DFT results

With PET-OMat-S (machine-learned potential), we obtain for the Ca3Ni2Ga4 (010) surface in C2/m (thickness t = 6.4 Å) a surface energy of 0.89 J/m².
With LMBJ, we obtain for ordered Cd0.75Zn0.25S in P3m1 a calculated widest gap near the Fermi level of 2.711 eV and a calculated gap between filled and empty levels of 2.711 eV.
Calculations on the (001) surface of ScHf4N4 in I4/m (6.7 Å film) with HSE06 yield a work function of 2.24 eV.
With r²SCAN-L, we obtain for Y6P2As3Sb in C2/m (remark: doubtful: it includes the strain energy of another functional's geometry) a formation energy of -1.66 eV per atom.
Calculations on SrBiF5 in C2/c with r2SCAN yield a volume of 14.4 Å³ per atom.
With PBEsol, we obtain for CaFeTaO5 in C2/c a largest spin moment on one atom of 3.804 μB and a median energy of the optical transitions of 5.441 eV.
With PBEsol, we obtain for the Rb2K2BeAs2 (11-20) surface in R-3m (thickness t = 11.4 Å) a surface energy of 0.29 J/m².
With HSE06, we obtain for a neutral vacant phosphorus site (Va_{P}) (next to 1 Al and 3 Ga) in Ga5AlN4P2 in P3 (supercell size: 36 atoms, reference: pure elements) (remark: doubtful: it includes the strain energy of another functional's geometry) a formation energy of 2.84 eV.
With HSE03, we obtain for Ta3Mo2 in R-3m a density of states within about 0.4 eV of the Fermi level of 0.664 states/eV per atom.
With v2-sregTM, we obtain for the NbCo3Al2 (101) surface in P4/mmm (thickness t = 10.6 Å) a work function of 4.18 eV.
With SevenNet-l3i5 (machine-learned potential), we obtain for Sc6MnBi2 in P-62m a shear modulus (Hill average) of 25.34 GPa, a Young's modulus (Hill average) of 66.94 GPa, an elastic constant C11 of 107.8 GPa, an elastic constant C12 of 54.01 GPa, an elastic constant C13 of 46.04 GPa and an elastic constant C33 of 70.09 GPa.
With PBEsol, we obtain for tungsten replacing titanium (W_{Ti}) (12-fold site) in Ti6Ga2C in P4/mmm (sublattice concentration 1/24) a substitution energy of 0.50 eV.
Calculations on Tl3ClBr2 in P-3m1 with r2SCAN yield a volume of 35.9 Å³ per atom.
Calculations on chlorine replacing oxygen (Cl_{O}) (site 5 of 8) in Hf2SnGeO8 in Pm (sublattice concentration 1/16) with HSE06 (remark: doubtful: it includes the strain energy of another functional's geometry) yield a substitution energy of 4.93 eV.
With PBEsol, we obtain for a neutral vacant cadmium site (Va_{Cd}) (site 1 of 2) in YCd2BiO6 in R3 (supercell size: 40 atoms, reference: pure elements) a formation energy of 5.12 eV.
With PBEsol+SOC, we obtain for titanium replacing cobalt (Ti_{Co}) in cubic Laves phase TaCo2 (25% Ti substitution) a density of states within about 0.4 eV of the Fermi level of 1.175 states/eV per atom, a net spin moment of the cell of 0.001 μB and a largest spin moment on one atom of 0.000 μB.
Calculations on Sc5Co2 in C2/c with PBEsol yield a density of states within about 0.4 eV of the Fermi level of 1.121 states/eV per atom.
Calculations on phosphorus replacing arsenic (P_{As}) in ScZr2As in Cmcm (sublattice concentration 1/6) with r2SCAN yield a substitution energy of -0.34 eV.
Calculations on the Fe2Al (001) surface in I41/amd (thickness t = 22.3 Å) with HSE06 (remark: doubtful) yield a work function of 4.52 eV.
Calculations on the Sc6Zn5Sn (010) surface in Cmmm (thickness t = 21.3 Å) with mBEEF (remark: doubtful: it includes the strain energy of another functional's geometry) yield a surface energy of 1.42 J/m².
With PBEsol, we obtain for Ba3CaZn4Sn4 in C2/m a formation energy of -0.53 eV per atom.
Calculations on the CrPt3 (0001) surface in P63/mmc (thickness t = 11.2 Å) with PBEsol yield a work function of 5.41 eV.
Calculations on a sheet of TaMn2S6 with BEEF-vdW yield a work function of 5.73 eV.
Calculations on the Ti13Ni2 (110) surface in P-1 (thickness t = 8.3 Å) with r2SCAN yield a surface energy of 2.20 J/m².